DFT results

bare monoclinic HfO2(-111), one impact of a neutral 25 eV Ar atom, incident along the normal, aimed at a point 0.1 Å from the highest Hf atom, on a line that passes 1.69 Å from O at the top and 0.10 Å from Hf 0.9 Å below the top, slab at 0 K, depths below the host's highest atom, negative above it by r2SCAN molecular dynamics (remark: one trajectory, not a mean) -> projectile kinetic energy E_k at time 39.4 fs 9.56 eV, projectile kinetic energy E_k at time 48.5 fs 11.24 eV, projectile kinetic energy E_k at time 57.3 fs 11.44 eV, projectile kinetic energy E_k at time 66.1 fs 11.44 eV